DFT results

Within DFT (r2SCAN), a (0001) slab of MgZn2N2 (P-3m1) is found to have a surface energy of 0.72 J/m2.
Within DFT (r2SCAN), Ba(BrO3)2 (Fdd2) is found to have a calculated band gap of 4.96 eV.